{"formula": "tantalum nitride (TaN)", "sg": "P-62m, no. 189", "case": "Au interstitial migration", "xc": "r2SCAN meta-GGA", "QTAIM (Bader) net atomic charge of Au at the saddle point [e]": -0.91, "magnetic moment of Au at the transition state [Bohr magnetons]": 0, "relaxation volume ΔV_rel at the transition state [Å³]": 24.9, "shortest Au-N interatomic distance at the saddle point [Å]": 2.12, "shortest Au-Ta interatomic distance at the saddle point [Å]": 2.33}
{"formula": "gold interstitial in amorphous InGaZnO4", "case": "charge state +1, averaged over cells", "xc": "r2SCAN meta-GGA", "remark": "a learned potential made the glass", "Bader charge on the gold (Au) atom before migration [e]": 0.41, "M_tot at the migration IS [Bohr magnetons]": 0.0, "closest-atom distance from Au at the starting site for migration [Å]": 2.00, "strain energy of the amorphous host at the initial state of the hop [eV]": 1.53}
{"formula": "Ta5N6", "sg": "P63/mcm, no. 193", "case": "Au interstitial migration", "xc": "r2SCAN meta-GGA", "Bader charge of Au in the lowest-energy configuration [e]": 0.27, "magnetic moment of the gold atom in the minimum-energy configuration [Bohr magnetons]": 0, "defect relaxation volume in the ground state [Å³]": 17.8, "closest Au-N contact in the lowest-energy structure [Å]": 1.93}
{"formula": "Au-for-Nb substitution in amorphous Ni60Nb40", "case": "sample mean, one value per site", "xc": "r2SCAN meta-GGA", "remark": "a learned potential made the glass", "Bader charge on the Au atom [e]": -0.91, "volume of the Bader basin of Au [Å³]": 19.9, "μ(Au) [Bohr magnetons]": 0, "distance from Au to its nearest neighbor [Å]": 2.64}
{"formula": "IrAl", "sg": "Pm-3m, no. 221", "case": "vacancy-mediated Au diffusion, substitutional on the Ir site, paired with V_Ir", "xc": "r2SCAN meta-GGA", "Bader charge of Au in the lowest-energy configuration [e]": -1.62, "magnetic moment of the gold atom in the minimum-energy configuration [Bohr magnetons]": 0, "defect relaxation volume in the ground state [Å³]": -0.5, "closest Au-Al contact in the lowest-energy structure [Å]": 2.59, "closest Au-Ir contact in the lowest-energy structure [Å]": 2.95}
{"formula": "rhenium (Re)", "sg": "P63/mmc, no. 194", "case": "vacancy-mediated Au diffusion, substitutional on the Re site, paired with V_Re", "xc": "r2SCAN meta-GGA", "Bader charge of Au in the lowest-energy configuration [e]": -0.77, "magnetic moment of the gold atom in the minimum-energy configuration [Bohr magnetons]": 0, "defect relaxation volume in the ground state [Å³]": -3.4, "closest Au-Re contact in the lowest-energy structure [Å]": 2.74}